First-principles data

## MgPb₃O₄ in P4mm, no. 99, neutral O-site vacancy (2-fold site), 32-site supercell, all Δμ = 0 relative to the elemental phases
rev-vdW-DF2 results
formation energy: 4.76 eV

## cuprite-type silver(I) oxide in Pn3̄m, no. 224, neutral Ag-site vacancy, 48-atom supercell, O-rich conditions
DFT (LDA) results
formation energy: 0.33 eV

## CdZn₂S₃ in P3m1, no. 156, neutral S-site vacancy (site 4 of 6), 36-site supercell, all Δμ = 0 relative to the elemental phases
WC results
remark: doubtful: it includes the strain energy of another functional's geometry
formation energy: 2.59 eV

## tantala (Ta₂O₅) in Pbam, no. 55, neutral O-site vacancy (site 3 of 3), 28-atom supercell, O-rich conditions
DFT-PBEsol results
formation energy: 6.36 eV

## SrTaNO2 in C2/m, neutral O vacancy (site 4 of 4), 40-atom cell, from the pure elements
MACE-MPA-0 (machine-learned potential) results
formation energy: 5.85 eV

## In2GaN3 in Imm2, neutral H interstitial, 30-atom cell, from the pure elements
DFT-PBEsol results
formation energy: 0.72 eV

## ordered Hf₀.₇₅Zr₀.₂₅O₂ in Pmm2, no. 25, neutral Hf-site vacancy (site 1 of 2), 24-site supercell, all Δμ = 0 relative to the elemental phases
r²SCAN+D3(BJ)-ATM results
remark: doubtful: it includes the strain energy of another functional's geometry
formation energy: 17.18 eV

## BiSb₃S₃Te₃ in Cm, no. 8, neutral S self-interstitial, 30-site supercell, all Δμ = 0 relative to the elemental phases
r²SCAN+rVV10 results
remark: doubtful: it includes the strain energy of another functional's geometry
formation energy: 0.97 eV